Calculated properties

magnesium oxide (MgO), S substitutional on O (S_O), charge +1, spin 1/2, about D2h symmetry, nucleus: Mg with 5 O at 1.95 to 2.14 Å and 1 S at 2.31 Å, 2.31 Å from the atom with the most spin, mean of 2 alike by r2SCAN on HSE06 geometries → C_Q(²⁵Mg) -8.47 MHz, Voronoi atomic spin population ρ -0.004 electrons